## MgY₂Rh₃ (P3̄m1, #164), Ir_Rh (next to 4 Mg and 4 Y), 1 in 18
r2SCAN results
a-axis lattice constant: 4.692 Å
cell parameter along the c axis: 11.50 Å
mean dopant–neighbour distance over the 8 closest atoms: 2.837 Å
atomic volume change ΔΩ/Ω0: 0.025 %

## Ti₂IrSi₂ (P4/mbm, #127), Co_Ir, 1 in 8
BLYP results
density of states N(E) averaged over approximately EF ± 0.4 eV: 0.567 states/eV per atom

## Sc₃Hf₂ZrN₆ (C2/m, #12), (010) surface plane, 4.8 Å film
HSE06 results
E_vac − EF: 2.77 eV

## CaLa₃Te₄ (P6₃/mmc, #194), neutral Vac_La (site 2 of 2), 64-atom cell
r2SCAN results
density of states N(E) averaged over approximately EF ± 0.4 eV: 0.535 states/eV per atom

## La₂PdZnAs₂O₂ (P4̄m2, #115), Sn_As, 1 in 8
MACE-MPA-0 (machine-learned potential) results
substitution energy E_sub: 0.38 eV

## Ca₂MgCu₃As₄ (P4̄m2, #115), Zn_Cu (4-fold site), 1 in 12
r2SCAN results
density of states N(E) averaged over approximately EF ± 0.4 eV: 0.119 states/eV per atom

## ordered InP₀.₈Sb₀.₂ (Cm, #8), neutral Vac_In (site 5 of 5), 30-atom cell, from the pure elements
HSE06 results
remark: doubtful: it includes the strain energy of another functional's geometry
defect formation energy: 4.99 eV

## AuBi₂As (R3m, #160)
r2SCAN results
a-axis lattice constant: 4.037 Å
cell parameter along the c axis: 22.36 Å

## Hf₃NbCN₂ (I4mm, #107), O_C, 1 in 5
SCAN+rVV10 results
density of states N(E) averaged over approximately EF ± 0.4 eV: 0.408 states/eV per atom

## ordered Sc₂Co₃In₀.₅Ga₀.₅ (P3̄m1, #164)
PBEsol+DMFT results
largest long-lived d-shell local moment in the paramagnetic state: 0.341 μB
max. instantaneous d moment: 1.466 μB
quasiparticle mass enhancement: 1.530

## Y2Pt2In3 (C2/m), (100) surface, 9.5 Å film
r2SCAN+SOC results
density of states N(E) averaged over approximately EF ± 0.2 eV: 0.621 states/eV per atom

## Zr₃Nb₂N₅ (C2/m, #12), neutral Hᵢ, 30-atom cell, from the pure elements
r2SCAN results
defect formation energy: 1.36 eV

## ordered Sn₁.₅Si₁.₅C (Pmm2, #25)
r2SCAN results
a-axis lattice constant: 3.731 Å
cell parameter along the b axis: 3.811 Å
cell parameter along the c axis: 10.92 Å
density: 4.965 g/cc
⟨dNN⟩: 2.251 Å
average distance from Sn to its 4 nearest neighbors: 2.387 Å

## RhPtPd₄ (C2/m, #12)
PBEsol results
volume per atom: 14.5 Å3/atom

## ordered Mg₀.₅Cd₀.₅Se₀.₂₅Te₀.₇₅ (R3m, #160)
HSE06 results
a-axis lattice constant: 4.533 Å
cell parameter along the c axis: 44.24 Å

## Mg3Cd2ZnTe6 (P-4m2), Sb substituting for Te (site 2 of 3), 1 in 24
r2SCAN results
a-axis lattice constant: 4.541 Å
cell parameter along the c axis: 19.45 Å
mean dopant–neighbour distance over the 4 closest atoms: 2.807 Å
atomic volume change ΔΩ/Ω0: 0.047 %